Computed values

r2SCAN run on Pca2₁ ZrO2, (001) film, equibiaxial strain +1%, single domain, long axis labelled 1, polarization axis labelled 3 with its sense taken from the fluorite parent (remark: not checked against measurements) finished: piezoelectric modulus d33,f of a laterally clamped film along the surface normal = -5.01 pm/V